Task: estimate the HSE06+D3(BJ) result for WSeTe [P-3m1] (C2/m-ordered, unlike-pair fraction 10%) (remark: doubtful: it includes the strain energy of another functional's geometry).
Answer: E_rel (reference: C2/m ordering, 65% unlike pairs) 12.90 meV per atom